Simulation summary

Crystal  Symmetry  System  Theory  Remark  Result
Mg3MoN4  Pmn21  neutral N vacancy (VN), 2a site (0, 0.83, 0.14), N-rich conditions  DFT (r2SCAN)  -  E_form 3.7 eV
MgB2C2(111)  Cmce  outermost layer B, subsurface C, B, C and BC, from the bulk band edges  hybrid DFT (HSE06)  -  EA 3.2 eV
BexZn1−xSiN2 (x = 0.25)  Pna21  random solid solution  DFT (r2SCAN)  -  cell volume per atom 10 Å^3/atom
Ti6O2N(0001)  P-31m  outermost layer half a plane of O, subsurface 3 Ti  DFT (r2SCAN)  -  outward relaxation of surface O atoms relative to the slab center -0.25 Å
SrTiO3  P4mm  interstitial H (H_i), in the growth limit that most favours this defect  r2SCAN with HSE06 band edges  By its imaginary polar vibration the perfect crystal would distort at 0 K, and these numbers are for the undistorted form  energy of formation for net charge +1 with the electron chemical potential at the VBM -1.22 eV; energy of formation for net charge 0 with the electron chemical potential at the VBM 2.13 eV
AgCuGa2Se4  I-4  (101) surface, ending in Cu over Se, from the bulk band edges  DFT (r2SCAN)  -  VBM depth below vacuum 5.2 eV
Al2Si2O7  C2/c  Mg incorporated on the Al sublattice (MgAl), in the growth limit that most favours this defect  r2SCAN with HSE06 band edges  further charges may be stable  energy of formation for net charge 0 with the electron chemical potential at the VBM 1.33 eV; energy of formation for net charge -1 with the electron chemical potential at the VBM 3.63 eV
baddeleyite-type HfO2  -  Sc-N pair (ScHf–NO)  hybrid DFT (HSE06)  N_O–Sc_Hf(+3) has rearranged away from the named sites  total magnetic moment in charge state +3 1 μB
ordered ZnSe0.25S0.75  R3m  N incorporated on the Se sublattice (NSe), in the growth limit that most favours this defect  r2SCAN with HSE06 band edges  -  defect formation energy at mid-gap 1.19 eV
ferroelectric KDP (KH2PO4)  -  (100)-oriented surface, outermost layer O, subsurface HO, from the bulk band edges  DFT (r2SCAN)  -  EA 1.5 eV
tetragonal Cu3AsS4  -  neutral S vacancy (VS), at the S-rich extreme  DFT (r2SCAN)  -  energy of formation with atoms fixed at their unrelaxed positions 1.98 eV; Δμ_tot 0.0 μB
bixbyite In2O3  Ia-3  C on O's site next to a vacancy of O  DFT (r2SCAN)  -  metastable triple donor level (3+/2+) above E_v 1.18 eV; metastable double donor level (2+/+) above E_v 1.17 eV; metastable donor level (+/0) above E_v 1.49 eV